Crystal & Symmetry & Theory & Remark & Result \\
\hline
NiPt$_{6}$Ga$_{2}$ & C2/m, no. 12 & r²SCAN & - & mean Bader basin volume (Ni) 10.2 Å³; mean Bader basin volume (Pt) 16.8 Å³; mean Bader basin volume (Ga) 10.3 Å³ \\
Ge$_{3}$O$_{4}$ & P4$_{2}$/mbc, no. 135 & HSE & - & calculated band gap 3.2 eV \\
Ca$_{3}$Pt$_{7}$Al$_{2}$ & R$\bar{3}$m, no. 166 & r²SCAN & - & mean Bader basin volume (Ca) 13.3 Å³; mean Bader basin volume (Pt) 24.0 Å³; mean Bader basin volume (Al) 5.5 Å³ \\
TaCo3 & I4/mmm & r²SCAN & - & net magnetic moment 0.7 μB/atom \\
InCr$_{5}$Se$_{8}$ & C2/m, no. 12 & r²SCAN & - & elastic constant (C11) 89.3 GPa; elastic constant (C12) 29.6 GPa; elastic constant (C13) 34.1 GPa; elastic constant (C22) 121 GPa; elastic constant (C23) 32.9 GPa; elastic constant (C33) 83.1 GPa \\
K$_{2}$MnSe$_{2}$ & Ibam, no. 72 & r2SCAN+rVV10 & - & mean electron effective mass 0.42 m_e \\
InTeSe & P2$_{1}$/c, no. 14 & r2SCAN+rVV10 & - & gap slope with pressure -79.6 meV/GPa; calculated gap slope with log volume 1.56 eV; calculated least direct gap slope with log volume 1.16 eV; hydrostatic bulk modulus 19.6 GPa \\
Mg$_{4}$In$_{15}$Sn & P4/mmm, no. 123 & r²SCAN & - & width of hyperbolic range 0.00 eV; mean interband ε2 from 800 to 2500 nm 101 \\
CoTaWO$_{6}$ & P4$_{2}$nm, no. 102 & r2SCAN+U & - & nearest neighbours (W–O) 1.91 Å; nearest neighbours (Ta–O) 1.96 Å; nearest neighbours (Co–O) 2.03 Å \\
Ce$_{2}$CdN$_{2}$Te$_{2}$ & P4$_{2}$/nmc, no. 137 & r²SCAN & - & nearest neighbours (Ce–N) 2.30 Å; nearest neighbours (Cd–Te) 2.82 Å \\
C4H9ClN2 & C2/c & r2SCAN+rVV10 shifted to the HSE06 gap & - & refractive index at long wavelengths 1.65; electronic permittivity 2.72; refractive index at 589 nm 1.67; birefringence at long wavelengths 0.048; birefringence at 589 nm 0.051; Abbe number 46 \\
Sr2TbPaP4 & P2/m & r2SCAN+rVV10 & - & mean electron effective mass 0.39 m_e \\
MgZn3 & Pmmn & r²SCAN & - & permittivity at 633 nm (ε1) -25; permittivity at 633 nm (ε2) 40 \\
TiSe$_{2}$O$_{5}$ & C2/c, no. 15 & r2SCAN+U+rVV10 & - & calculated band gap 2.1 eV \\
PtSnSi & R-3m & r²SCAN & metallic, and in good metals electrons carry most of the heat & electronic thermal conductivity by Wiedemann Franz at 300 K 45 W/(m K); bulk over shear modulus 3.33; longitudinal sound speed 3.58 km/s; transverse sound speed 1.66 km/s; mean sound speed 1.87 km/s; Debye temperature 206 K; minimum lattice thermal conductivity 0.52 W/(m K) \\
Ba$_{2}$Pd$_{3}$CuSb$_{4}$ & P$\bar{4}$m2, no. 115 & r²SCAN & - & volume 24 Å³/atom \\